formula	space group	case	functional	remark	result
SiH3N(CH3)2* → SiH2N(CH3)2* + H* on TaSi2(10-12), Si-terminated, 3.9 N(CH3)2 nm⁻² precoverage	-	in-plane cell area 1.53 nm²	harmonic transition-state theory on rev-vdW-DF2	this method missed its lab check on clean surfaces' barriers; the layer rearranges into a higher form than its reference, and a lower one may exist; any barrier to entering the layer is left out; no saddle, as the path falls straight to the products; may be too fast, as any rise to the separated fragments isn't counted	log10 γ (reaction probability per gas-phase collision with the surface, no blocking by the layer, 300 °C) -2.7
wurtzite GaN	P63mc	Cd on Ga's site next to Mg on Ga's site, charge -1, spin 1/2, about Cs symmetry, nucleus: Mg with 4 N at 2.02 to 2.05 Å, part of the defect, 2.05 Å from the atom with the most spin	DD-PBE0 on HSE06 geometries	the isotropic part lacks core polarization	²⁵Mg Fermi contact term a_iso 3.71 MHz; b(²⁵Mg) = (A∥ − a)/2 -0.55 MHz
V_O near the a-La2O3/a-HfO2 interface	-	0.5 Å into the amorphous La2O3 from interface 1, total charge 0, reaction: the O vacancy + H2 → 2 H on its cations	r2SCAN+rVV10	one path at one site in one model; the start was held apart, and is no minimum; the H2 is bound to the site; not checked against measurements	energy difference between final and initial states, E_f − Ei -2.37 eV
clean (10-10)-oriented GaN surface	-	reaction Ga(CH3)3(g) → Ga(CH3)2* + CH3* (dissociative adsorption; Ga(CH3)2 goes to the N atom and CH3 to the B atom) at two bonded surface atoms (bare B and bare N), A = 1.32 nm² per surface cell	r2SCAN+rVV10	not checked against measurements	E_ads before reaction (negative = bound) -1.46 eV; E(product) − E(separated reactants) -1.21 eV
amorphous InGaZnO_x (In/Ga/Zn molar ratio 4/2/3)	-	Ga atom (neighbours O at 1.82, 1.86 and 1.93 Å; H at 1.56 Å; nearest metal Zn at 2.84 Å; 1.56 Å from the defect) at an O vacancy holding one H (charge -1; as H on metal; the missing O was bonded to 1 In, 1 Ga and 1 Zn; nearest metals Ga at 1.8 Å, Zn at 2.5 Å, In at 2.6 Å, Zn at 3.0 Å and In at 3.5 Å)	LAK ΔSCF on r2SCAN geometries	not checked against measurements; a learned potential made the glass; it may ionize in a larger cell; metals trap two of the electrons, and in HSE06 such forms are almost never as stable as charge +1; without the cell's charged background, about 0.2 eV higher per unit of positive charge	Ga 2p core-level binding energy shift relative to the Ga average in the defect-free film 0.27 eV
hydroxylated monoclinic HfO2(001), with 7.6 bridging OH per nm², then modified (added HCl: 5.7 per nm²)	-	recoil ejection of Cl from the surface, kick along the outward normal to the Cl atom, which has no covalent bonds to the surface and is outermost, 1.06 nm² cell at 0 K	r2SCAN molecular dynamics	not checked against measurements	estimated residual outward kinetic energy of Cl after escape, for a recoil energy of 5.597 eV 0.16 eV; estimated residual outward kinetic energy of Cl after escape, for a recoil energy of 8.035 eV 2.58 eV
BCl3 adsorbed at the bare (100) facet of TiC	-	undissociated, 0.82 molecules/nm²	rev-vdW-DF2	the same calculation in r2SCAN+rVV10 missed its lab check	adsorption energy, negative when adsorption is favourable -1.78 eV
WSi2	I4/mmm, no. 139	sulfur hopping between interstitial positions	RPBE on rescaled r2SCAN geometries	not checked against measurements	activation barrier for 3D migration neglecting zero-point vibrational energy 1.96 eV; 3D diffusion barrier with r2SCAN zero-point correction 1.91 eV